We ran r2SCAN+rVV10 on H2Br4Se2 in P1 and found that its n(H 1s) per atom summed over filled states is 0.6, its occupied H 1s band center relative to the valence band maximum is -5.42 eV, its n(Se 4p) per atom summed over filled states is 3.9, its occupied Se 4p band center relative to the valence band maximum is -3.00 eV, its n(Br 4p) per atom summed over filled states is 5.2 and its occupied Br 4p band center relative to the valence band maximum is -2.23 eV.
We ran r2SCAN+rVV10 on Np2TlRb3Te6 in C2/m and found that its n(Np 5f) per atom summed over filled states is 4.0, its mean energy of the filled neptunium 5f states measured from the Fermi level is -0.86 eV, its n(Te 5s) per atom summed over filled states is 1.7, its mean energy of the filled tellurium 5s states measured from the Fermi level is -10.09 eV, its n(Te 5p) per atom summed over filled states is 4.6 and its mean energy of the filled tellurium 5p states measured from the Fermi level is -1.64 eV.
When Nb3SbP6O24 in R3 is calculated with r²SCAN, the n(P 3p) per atom summed over filled states is 1.0, the occupied P 3p band center relative to the valence band maximum is -6.53 eV, the n(O 2p) per atom summed over filled states is 5.0 and the occupied O 2p band center relative to the valence band maximum is -4.33 eV.
When Tl4Te2Se5 in Cm is calculated with r2SCAN+rVV10, the n(Se 4p) per atom summed over filled states is 4.4 and the occupied Se 4p band center relative to the valence band maximum is -2.48 eV.
When YAgIn6 in Cmmm is calculated with r²SCAN, the n(In 5p) per atom summed over filled states is 1.9 and the mean energy of the filled indium 5p states measured from the Fermi level is -3.30 eV.
When Hf3Cu2Au in P4mm is calculated with r²SCAN, the n(Hf 5d) per atom summed over filled states is 3.1, the mean energy of the filled hafnium 5d states measured from the Fermi level is -2.03 eV, the n(Cu 3d) per atom summed over filled states is 9.7, the mean energy of the filled copper 3d states measured from the Fermi level is -3.35 eV, the n(Au 5d) per atom summed over filled states is 9.5 and the mean energy of the filled gold 5d states measured from the Fermi level is -5.67 eV.
We ran r2SCAN+U on KCdCrF6 in P-31c and found that its n(F 2p) per atom summed over filled states is 5.7 and its occupied F 2p band center relative to the valence band maximum is -3.40 eV.
We ran r²SCAN on Al5Cu3Ba2 in Ibam and found that its n(Ba 5p) per atom summed over filled states is 5.9, its mean energy of the filled barium 5p states measured from the Fermi level is -13.16 eV, its n(Cu 3d) per atom summed over filled states is 9.7, its mean energy of the filled copper 3d states measured from the Fermi level is -3.15 eV, its n(Al 3p) per atom summed over filled states is 2.5 and its mean energy of the filled aluminum 3p states measured from the Fermi level is -2.45 eV.
We ran r²SCAN on LaPtSi in I41md and found that its n(La 5d) per atom summed over filled states is 2.0, its mean energy of the filled lanthanum 5d states measured from the Fermi level is -2.72 eV, its n(La 4f) per atom summed over filled states is 0.2, its mean energy of the filled lanthanum 4f states measured from the Fermi level is -1.99 eV, its n(Pt 5d) per atom summed over filled states is 8.9 and its mean energy of the filled platinum 5d states measured from the Fermi level is -3.77 eV.
When Sn5Pd3Ba2 in Ibam is calculated with r²SCAN, the n(Sn 5p) per atom summed over filled states is 2.9 and the mean energy of the filled tin 5p states measured from the Fermi level is -2.67 eV.
When CsTl(NO3)2 in C2/c is calculated with r²SCAN, the n(N 2p) per atom summed over filled states is 1.8, the occupied N 2p band center relative to the valence band maximum is -7.65 eV, the n(O 2p) per atom summed over filled states is 4.5 and the occupied O 2p band center relative to the valence band maximum is -2.97 eV.
We ran r²SCAN on La3Mg2Sn4 in C2/m and found that its n(La 5d) per atom summed over filled states is 2.2, its mean energy of the filled lanthanum 5d states measured from the Fermi level is -2.02 eV, its n(La 4f) per atom summed over filled states is 0.1, its mean energy of the filled lanthanum 4f states measured from the Fermi level is -1.50 eV, its n(Sn 5s) per atom summed over filled states is 1.4 and its mean energy of the filled tin 5s states measured from the Fermi level is -7.56 eV.